tetragonal CrRh2Sn (#139), bismuth replacing tin, 1 of 8 replaced
functional: PBEsol
density of states N(E) averaged over approximately EF ± 0.4 eV: 0.548 states/eV per atom
DOS spin polarization near EF: -0.40 %
total spin moment ms of the cell: 0.172 μB
largest atomic spin magnetic moment: 2.770 μB

orthorhombic Sc3Te4 (#65)
functional: PBEsol
density of states N(E) averaged over approximately EF ± 0.4 eV: 0.377 states/eV per atom

orthorhombic Ir6Rh6TiAl3 (#42)
functional: PBEsol
density of states N(E) averaged over approximately EF ± 0.4 eV: 0.889 states/eV per atom
Hill shear modulus: 118.9 GPa
VRH Young's modulus: 312.2 GPa
frequency of the highest optical mode at Γ in the computed cell: 297.3 1/cm
ΔE_mix vs. Pmmm Ir3Rh3Al2 and Pmmm Ir3Rh3Ti2: -9.547 meV/atom
Poisson's ratio (Voigt–Reuss–Hill average): 0.313

cubic Co2GaGe (#225), neutral antisite germanium on the cobalt sublattice, supercell size: 32 atoms
functional: r2SCAN+rVV10
density of states N(E) averaged over approximately EF ± 0.4 eV: 0.309 states/eV per atom
DOS spin polarization near EF: 3.84 %
total spin moment ms of the cell: 11.57 μB
largest atomic spin magnetic moment: 0.902 μB

tetragonal TaIrAl2 (#123), zinc replacing aluminum, 1 of 16 replaced
functional: PBEsol
density of states N(E) averaged over approximately EF ± 0.4 eV: 0.254 states/eV per atom

Y4Sn3 (I-43d)
functional: BEEF-vdW
density of states N(E) averaged over approximately EF ± 0.4 eV: 0.557 states/eV per atom

trigonal Pt4PdCu7 (#164), manganese replacing copper (site 1 of 4), doped with 14.3% manganese
functional: HSE12s
density of states N(E) averaged over approximately EF ± 0.4 eV: 0.290 states/eV per atom
DOS spin polarization near EF: -1.13 %
total spin moment ms of the cell: 4.327 μB
largest atomic spin magnetic moment: 4.395 μB

Nb3CN2 (P-6m2), neutral C vacancy, 48-atom cell
functional: r2SCAN+SOC
density of states N(E) averaged over approximately EF ± 0.4 eV: 0.364 states/eV per atom

rhombohedral BiNiF6 (#148)
functional: HSE12s
density of states N(E) averaged over approximately EF ± 0.4 eV: 0.053 states/eV per atom
largest atomic spin magnetic moment: 1.789 μB

tetragonal Ta3NbMo2 (#123), neutral antisite niobium on the tantalum sublattice (14-fold site), supercell size: 24 atoms
functional: HSE06
density of states N(E) averaged over approximately EF ± 0.4 eV: 0.838 states/eV per atom

NiAs-type titanium monoselenide, gallium replacing titanium, 1 of 18 replaced
functional: rev-vdW-DF2
density of states N(E) averaged over approximately EF ± 0.4 eV: 0.784 states/eV per atom

tetragonal nickel aluminate (NiAl2O4) (#141), platinum replacing aluminum, 1 of 8 replaced
functional: PBEsol
density of states N(E) averaged over approximately EF ± 0.4 eV: 0.390 states/eV per atom
DOS spin polarization near EF: -99.78 %
total spin moment ms of the cell: 7 μB
largest atomic spin magnetic moment: 1.448 μB

orthorhombic Ti5VN3 (#65), tantalum replacing vanadium, 1 of 4 replaced
functional: LDA
density of states N(E) averaged over approximately EF ± 0.4 eV: 0.553 states/eV per atom

ScPd (Pm-3m), Ag substituting for Pd, 12.5% Ag
functional: AM05
remark: doubtful
density of states N(E) averaged over approximately EF ± 0.4 eV: 0.734 states/eV per atom

TaRhCu2 (I-4m2), neutral Ta vacancy, 36-atom cell
functional: PBEsol
density of states N(E) averaged over approximately EF ± 0.4 eV: 0.437 states/eV per atom

Cu15In4 (P4/mmm), Pt substituting for Cu (site 2 of 6), 3.33% Pt
functional: PBEsol
density of states N(E) averaged over approximately EF ± 0.4 eV: 0.320 states/eV per atom

Bi2Te3-type In2Te3 (R-3m), Y substituting for In, 1 in 14
functional: r2SCAN
remark: doubtful: the cells may differ in a second way, such as a distortion that only some of them made, so their differences needn't come from the stated change
density of states N(E) averaged over approximately EF ± 0.4 eV: 0.157 states/eV per atom

TaPt9Cu2 (P4/mmm), neutral Cu vacancy, 24-atom cell
functional: HSE06
density of states N(E) averaged over approximately EF ± 0.4 eV: 0.644 states/eV per atom

orthorhombic SrCo2Ga5 (#71), neutral antisite cobalt on the gallium sublattice (8-fold site), supercell size: 32 atoms
functional: r2SCAN
remark: doubtful
density of states N(E) averaged over approximately EF ± 0.4 eV: 0.547 states/eV per atom
DOS spin polarization near EF: -10.09 %
total spin moment ms of the cell: 4.202 μB
largest atomic spin magnetic moment: 1.952 μB

fluorite-type PtSn2, niobium replacing platinum, 1 of 8 replaced
functional: HSE06
density of states N(E) averaged over approximately EF ± 0.4 eV: 0.362 states/eV per atom

TaWO4 (Cm), neutral W vacancy, 36-atom cell
functional: r2SCAN
density of states N(E) averaged over approximately EF ± 0.4 eV: 0.251 states/eV per atom

orthorhombic BaSr2Pd (#63), calcium replacing strontium, 1 of 12 replaced
functional: HSE06
density of states N(E) averaged over approximately EF ± 0.4 eV: 0.640 states/eV per atom

tetragonal Sr2CaAg2 (#127), neutral antisite silver on the calcium sublattice, supercell size: 30 atoms
functional: HSE06
density of states N(E) averaged over approximately EF ± 0.4 eV: 0.553 states/eV per atom

1T-platinum ditelluride, zinc replacing platinum, 1 of 9 replaced
functional: SOGGA11
remark: doubtful: it relaxed to a cell whose proportions differ from the given one's by over 8%
density of states N(E) averaged over approximately EF ± 0.4 eV: 0.420 states/eV per atom